{"compound": "monoclinic Sn2TiS2Se4", "space_group": "Cm", "system": "substitutional P impurity at the Se site (P(Se)) (site 1 of 4), 1-in-12 replacement", "method": "PET-OMat-S+D3(BJ) (machine-learned potential)", "substitutional energy [eV]": 1.6}